Relaxed structures from a DFT study of the ligand transfer F* + BCl3 → Cl* + BFCl2, which hands Cl to a top Sc atom (originally bonded to 5 F; already with 2 Cl in place of as many F) on ScF3(100) at its fivefold site

They can include metastable forms and reference structures, such as a clean host or a free molecule. Learned potentials proposed many of the starting structures, and made any amorphous part.

A slab (BCl5F88Sc30), relaxed in r2SCAN+rVV10 with the first 35 atoms held:
124
Lattice="12.7155 0 0 0 12.7155 0 0 0 27.5" pbc="T T F"
F 8.837 1.39 6.002
F 1.21 3.934 6.002
F 6.298 6.477 6
F 11.379 9.02 6.001
F 3.749 11.561 6.002
Sc 8.912 1.263 7.825
Sc 1.282 3.806 7.824
Sc 6.368 6.349 7.822
Sc 11.455 8.892 7.823
Sc 3.825 11.435 7.824
F 10.866 0.598 7.906
F 0.639 1.844 7.917
F 3.237 3.141 7.907
F 5.725 4.387 7.915
F 8.323 5.684 7.906
F 10.812 6.931 7.918
F 0.694 8.227 7.902
F 3.183 9.474 7.919
F 5.78 10.771 7.904
F 8.268 12.017 7.918
F 4.487 0.663 8.087
F 6.963 1.904 8.101
F 9.573 3.205 8.089
F 12.049 4.447 8.099
F 1.943 5.748 8.091
F 4.419 6.989 8.096
F 7.029 8.292 8.088
F 9.506 9.533 8.1
F 12.117 10.835 8.087
F 1.877 12.076 8.102
Sc 0.005 0.001 8.293
Sc 5.091 2.544 8.293
Sc 10.177 5.087 8.293
Sc 2.548 7.63 8.292
Sc 7.634 10.173 8.293
F 8.981 1.133 10.007
F 1.351 3.685 10.024
F 6.448 6.265 9.969
F 11.503 8.773 9.973
F 3.914 11.372 10.01
F 12.625 0.286 10.179
F 4.897 2.64 10.192
F 10.102 5.208 10.203
F 2.476 7.723 10.21
F 7.551 10.327 10.209
F 6.995 1.942 11.845
F 12.14 10.822 11.759
F 9.601 3.18 11.928
Sc 6.375 6.367 11.921
Sc 11.453 8.919 11.945
F 1.927 12.166 11.869
Sc 8.91 1.286 11.982
Sc 1.292 3.795 11.993
F 12.115 4.51 12.046
F 1.986 5.69 12.048
F 4.478 7.045 12.024
F 7.039 8.26 12.01
F 9.536 9.583 12.016
Sc 3.803 11.44 11.985
F 5.683 4.476 12.057
F 10.753 7.018 12.109
F 4.508 0.632 12.17
F 10.794 0.588 12.218
Sc 5.115 2.547 12.19
Sc 10.191 5.088 12.238
F 8.263 5.687 12.223
F 0.616 8.198 12.212
F 3.126 9.548 12.155
F 5.696 10.782 12.215
Sc 0.001 12.698 12.181
F 0.598 1.914 12.282
F 3.187 3.119 12.289
Sc 2.546 7.62 12.276
Sc 7.627 10.186 12.268
F 8.232 12.113 12.28
F 11.49 9.35 13.945
F 8.683 1.587 14.037
F 6.315 6.366 14.014
F 5.522 2.671 14.139
F 1.246 3.922 14.069
F 3.599 11.472 14.059
F 0.263 12.277 14.092
F 10.173 4.69 14.196
F 2.649 7.533 14.232
F 7.566 9.994 14.211
F 11 7.013 14.763
F 10.84 0.615 15.025
F 4.457 0.699 15.789
F 3.358 3.21 15.812
Sc 11.393 8.736 15.837
Sc 9.114 1.15 15.931
F 0.478 1.875 15.866
Sc 6.429 6.364 15.926
F 8.365 12.053 15.925
Sc 1.387 3.705 15.992
Sc 10.453 5.54 16.013
F 8.433 6.032 16.037
Sc 3.706 11.515 16.023
Sc 12.502 12.635 16.009
Sc 5.271 2.501 16.08
F 0.593 8.158 16.078
F 9.509 9.372 16.107
F 12.262 4.613 16.236
F 4.54 6.875 16.238
F 3.149 9.603 16.205
F 12.031 10.665 16.24
F 5.617 10.893 16.155
F 7.103 1.726 16.324
F 2.03 5.566 16.314
F 6.877 8.232 16.342
Sc 7.59 10.178 16.325
F 1.761 12.133 16.286
F 5.961 4.427 16.35
Sc 2.559 7.591 16.363
Cl 9.542 3.396 17.017
F 10.886 7.144 17.152
Cl 10.816 0.369 17.81
F 4.646 2.237 18.075
F 7.664 10.372 18.141
F 2.55 7.664 18.19
Cl 1.958 2.297 18.399
Cl 3.75 12.452 18.597
B 3.659 1.614 18.914
Cl 3.985 1.952 20.628

A slab (BCl5F88Sc30), relaxed in r2SCAN+rVV10 with the first 35 atoms held:
124
Lattice="12.7155 0 0 0 12.7155 0 0 0 27.5" pbc="T T F"
F 8.837 1.39 6.002
F 1.21 3.934 6.002
F 6.298 6.477 6
F 11.379 9.02 6.001
F 3.749 11.561 6.002
Sc 8.912 1.263 7.825
Sc 1.282 3.806 7.824
Sc 6.368 6.349 7.822
Sc 11.455 8.892 7.823
Sc 3.825 11.435 7.824
F 10.866 0.598 7.906
F 0.639 1.844 7.917
F 3.237 3.141 7.907
F 5.725 4.387 7.915
F 8.323 5.684 7.906
F 10.812 6.931 7.918
F 0.694 8.227 7.902
F 3.183 9.474 7.919
F 5.78 10.771 7.904
F 8.268 12.017 7.918
F 4.487 0.663 8.087
F 6.963 1.904 8.101
F 9.573 3.205 8.089
F 12.049 4.447 8.099
F 1.943 5.748 8.091
F 4.419 6.989 8.096
F 7.029 8.292 8.088
F 9.506 9.533 8.1
F 12.117 10.835 8.087
F 1.877 12.076 8.102
Sc 0.005 0.001 8.293
Sc 5.091 2.544 8.293
Sc 10.177 5.087 8.293
Sc 2.548 7.63 8.292
Sc 7.634 10.173 8.293
F 8.97 1.126 10.02
F 1.322 3.676 9.981
F 6.442 6.216 9.966
F 11.534 8.781 9.977
F 3.925 11.317 10.015
F 12.621 0.238 10.191
F 5.012 2.692 10.203
F 10.092 5.21 10.204
F 2.451 7.771 10.206
F 7.506 10.403 10.192
F 12.147 10.818 11.834
F 9.598 3.175 11.933
Sc 1.289 3.795 11.935
Sc 6.368 6.358 11.915
F 7.023 8.271 11.896
Sc 11.454 8.914 11.947
F 9.531 9.564 11.904
F 1.925 12.128 11.864
F 4.51 0.625 12.033
Sc 8.922 1.274 11.999
F 7.012 1.937 11.968
F 12.102 4.491 12.041
F 1.945 5.699 11.977
F 4.463 7.016 11.967
Sc 3.816 11.44 11.994
F 10.787 7.004 12.11
F 10.812 0.576 12.241
F 0.609 1.913 12.241
F 3.179 3.141 12.189
F 5.715 4.475 12.21
Sc 10.184 5.082 12.238
F 8.266 5.709 12.229
F 3.156 9.536 12.23
Sc 7.634 10.173 12.196
Sc 0.022 12.697 12.21
Sc 5.112 2.536 12.258
Sc 2.545 7.615 12.26
F 0.618 8.222 12.261
F 5.715 10.771 12.293
F 8.252 12.084 12.295
F 1.249 3.891 14.015
F 6.335 6.587 13.984
F 11.377 9.373 13.952
F 3.603 11.62 14.046
F 8.789 1.517 14.05
F 5.189 2.468 14.205
F 10.154 4.701 14.201
F 2.648 7.377 14.196
F 7.767 9.856 14.157
F 0.345 12.414 14.157
F 10.797 7.082 14.768
F 10.933 0.701 15.13
F 5.719 10.833 15.732
Sc 11.37 8.746 15.84
Sc 1.339 3.762 15.924
Sc 6.39 6.367 15.888
F 0.551 8.132 15.948
F 3.132 9.535 15.929
Sc 9.117 1.155 15.978
F 5.951 4.459 16.004
Sc 10.392 5.559 16.019
Sc 3.755 11.442 16.021
F 8.399 11.99 15.958
F 3.19 3.101 16.068
F 8.39 6.03 16.09
Sc 7.579 10.155 16.114
Sc 12.557 12.641 16.099
F 4.449 0.592 16.22
F 7.183 1.767 16.18
F 0.567 1.901 16.224
F 12.231 4.686 16.153
F 12.053 10.666 16.22
Sc 5.243 2.478 16.319
F 2.016 5.58 16.323
F 4.531 6.924 16.275
Sc 2.536 7.599 16.308
F 6.911 8.265 16.342
F 9.484 9.424 16.279
F 1.82 12.077 16.421
Cl 9.625 3.382 17.061
F 10.91 7.152 17.156
Cl 10.8 0.265 17.869
F 5.115 2.873 18.1
F 2.417 7.811 18.119
F 7.024 10.381 18.104
Cl 4.367 10.91 18.492
Cl 6.693 0.2 18.829
B 6.236 11.183 19.042
Cl 6.416 10.505 20.681

A slab (BCl5F88Sc30), relaxed in r2SCAN+rVV10 with the first 35 atoms held:
124
Lattice="12.7155 0 0 0 12.7155 0 0 0 27.5" pbc="T T F"
F 8.837 1.39 6.002
F 1.21 3.934 6.002
F 6.298 6.477 6
F 11.379 9.02 6.001
F 3.749 11.561 6.002
Sc 8.912 1.263 7.825
Sc 1.282 3.806 7.824
Sc 6.368 6.349 7.822
Sc 11.455 8.892 7.823
Sc 3.825 11.435 7.824
F 10.866 0.598 7.906
F 0.639 1.844 7.917
F 3.237 3.141 7.907
F 5.725 4.387 7.915
F 8.323 5.684 7.906
F 10.812 6.931 7.918
F 0.694 8.227 7.902
F 3.183 9.474 7.919
F 5.78 10.771 7.904
F 8.268 12.017 7.918
F 4.487 0.663 8.087
F 6.963 1.904 8.101
F 9.573 3.205 8.089
F 12.049 4.447 8.099
F 1.943 5.748 8.091
F 4.419 6.989 8.096
F 7.029 8.292 8.088
F 9.506 9.533 8.1
F 12.117 10.835 8.087
F 1.877 12.076 8.102
Sc 0.005 0.001 8.293
Sc 5.091 2.544 8.293
Sc 10.177 5.087 8.293
Sc 2.548 7.63 8.292
Sc 7.634 10.173 8.293
F 8.963 1.153 10.016
F 1.325 3.705 9.995
F 6.448 6.274 9.967
F 11.516 8.784 9.971
F 3.913 11.38 10.018
F 12.626 0.255 10.186
F 4.962 2.598 10.201
F 10.117 5.2 10.206
F 2.473 7.709 10.21
F 7.542 10.309 10.206
F 12.165 10.82 11.801
F 9.615 3.179 11.937
Sc 1.284 3.799 11.949
Sc 6.369 6.362 11.92
Sc 11.458 8.918 11.942
F 1.935 12.174 11.896
Sc 8.921 1.282 11.997
F 7.003 1.958 11.981
F 5.684 4.47 12.029
F 4.475 7.041 12.019
F 7.038 8.252 12.039
F 9.546 9.583 11.995
Sc 3.813 11.441 12
F 12.116 4.521 12.089
F 1.979 5.687 12.071
F 10.754 7.018 12.106
F 3.124 9.548 12.145
F 4.517 0.632 12.192
F 10.801 0.571 12.239
F 0.581 1.928 12.232
Sc 5.106 2.551 12.216
F 3.17 3.116 12.19
Sc 10.183 5.091 12.244
F 8.259 5.688 12.213
F 0.616 8.186 12.208
F 5.702 10.773 12.22
F 8.234 12.11 12.242
Sc 0.013 12.701 12.201
Sc 2.548 7.624 12.276
Sc 7.635 10.183 12.262
F 11.511 9.353 13.938
F 8.766 1.531 14.048
F 1.301 3.828 14.045
F 6.283 6.296 14.009
F 3.61 11.458 14.065
F 0.297 12.428 14.145
F 5.234 2.793 14.194
F 10.126 4.708 14.206
F 2.655 7.545 14.23
F 7.634 10.029 14.197
F 10.965 7.03 14.762
F 10.934 0.785 15.132
F 4.459 0.702 15.774
Sc 11.401 8.753 15.828
Sc 6.392 6.36 15.922
Sc 9.123 1.17 15.977
Sc 1.337 3.783 15.952
Sc 10.399 5.571 16.02
Sc 3.759 11.512 16.047
F 8.405 12.06 15.978
F 7.115 1.836 16.13
F 8.393 6.021 16.069
F 0.598 8.181 16.066
F 9.534 9.384 16.057
F 5.674 10.895 16.094
Sc 12.541 12.663 16.093
F 0.596 1.923 16.242
Sc 5.236 2.501 16.16
F 3.245 3.161 16.235
F 12.235 4.66 16.181
F 6.857 8.24 16.188
F 3.177 9.603 16.212
F 12.052 10.696 16.218
F 2.013 5.61 16.255
F 4.519 6.888 16.258
Sc 7.615 10.172 16.314
F 1.797 12.129 16.344
F 5.9 4.44 16.398
Sc 2.562 7.633 16.364
Cl 9.584 3.405 17.074
F 10.882 7.161 17.15
Cl 10.809 0.307 17.868
F 4.994 1.941 18.145
F 7.748 10.048 18.13
F 2.498 7.632 18.192
Cl 3.976 12.154 18.57
Cl 6.936 0.259 18.882
B 5.244 0.848 19.092
Cl 4.793 1.395 20.73

A slab (Cl3F87Sc30), relaxed in r2SCAN+rVV10 with the first 35 atoms held:
120
Lattice="12.7155 0 0 0 12.7155 0 0 0 27.5" pbc="T T F"
F 8.837 1.39 6.002
F 1.21 3.934 6.002
F 6.298 6.477 6
F 11.379 9.02 6.001
F 3.749 11.561 6.002
Sc 8.912 1.263 7.825
Sc 1.282 3.806 7.824
Sc 6.368 6.349 7.822
Sc 11.455 8.892 7.823
Sc 3.825 11.435 7.824
F 10.866 0.598 7.906
F 0.639 1.844 7.917
F 3.237 3.141 7.907
F 5.725 4.387 7.915
F 8.323 5.684 7.906
F 10.812 6.931 7.918
F 0.694 8.227 7.902
F 3.183 9.474 7.919
F 5.78 10.771 7.904
F 8.268 12.017 7.918
F 4.487 0.663 8.087
F 6.963 1.904 8.101
F 9.573 3.205 8.089
F 12.049 4.447 8.099
F 1.943 5.748 8.091
F 4.419 6.989 8.096
F 7.029 8.292 8.088
F 9.506 9.533 8.1
F 12.117 10.835 8.087
F 1.877 12.076 8.102
Sc 0.005 0.001 8.293
Sc 5.091 2.544 8.293
Sc 10.177 5.087 8.293
Sc 2.548 7.63 8.292
Sc 7.634 10.173 8.293
F 8.953 1.139 10.007
F 1.317 3.696 9.979
F 6.423 6.186 9.973
F 11.508 8.791 9.983
F 3.899 11.324 9.978
F 12.663 0.198 10.201
F 5.042 2.696 10.208
F 10.095 5.226 10.203
F 2.486 7.763 10.208
F 7.562 10.364 10.198
F 7.011 8.27 11.81
F 9.564 3.187 11.889
Sc 1.28 3.801 11.933
Sc 6.375 6.364 11.921
F 12.127 10.818 11.861
Sc 3.826 11.443 11.93
F 4.478 0.639 12.009
Sc 8.916 1.271 11.984
F 6.996 1.913 12.049
F 12.089 4.474 12.042
F 1.936 5.711 12.007
F 4.466 7.001 12.004
Sc 11.463 8.905 11.958
F 9.534 9.544 12.032
F 1.927 12.1 11.986
F 10.802 6.993 12.118
F 10.811 0.605 12.229
F 0.631 1.909 12.228
F 3.177 3.166 12.161
F 5.732 4.474 12.245
Sc 10.177 5.076 12.239
F 8.269 5.728 12.236
F 0.639 8.23 12.221
F 3.181 9.544 12.204
Sc 7.633 10.157 12.22
F 5.723 10.802 12.212
F 8.263 12.07 12.218
Sc 5.098 2.549 12.264
Sc 2.556 7.619 12.268
Sc 0.008 12.697 12.252
F 8.91 1.536 14.032
F 1.242 3.917 14.008
F 6.371 6.628 14.008
F 11.476 9.279 13.972
F 3.77 11.569 14.01
F 7.478 9.616 14.137
F 5.056 2.48 14.22
F 10.114 4.662 14.195
F 2.667 7.484 14.219
F 0.108 12.484 14.205
F 10.855 6.975 14.793
F 8.155 11.908 15
F 10.701 0.343 15.893
Sc 8.786 0.912 15.907
Sc 1.261 3.735 15.915
Sc 6.407 6.443 15.917
Sc 11.393 8.671 15.859
Sc 3.786 11.438 15.923
F 0.534 1.884 16.038
Sc 10.343 5.472 16.034
F 0.576 8.073 16.012
Sc 7.662 10.236 16.048
F 6.945 1.656 16.093
F 5.884 4.525 16.067
F 8.37 5.995 16.137
F 9.497 9.398 16.104
F 3.21 9.54 16.118
F 3.118 3.093 16.165
F 12.186 4.645 16.227
F 5.7 10.802 16.157
F 4.397 0.571 16.32
Sc 5.119 2.541 16.339
F 2 5.565 16.277
F 4.544 6.967 16.29
Sc 2.542 7.564 16.349
F 12.055 10.558 16.304
F 1.913 11.991 16.259
Sc 12.632 12.548 16.304
F 6.959 8.326 16.482
Cl 9.557 3.169 16.926
F 10.847 7.092 17.168
Cl 8.306 11.899 17.811
F 5.168 2.744 18.155
F 2.461 7.712 18.17
Cl 12.514 0.146 18.59
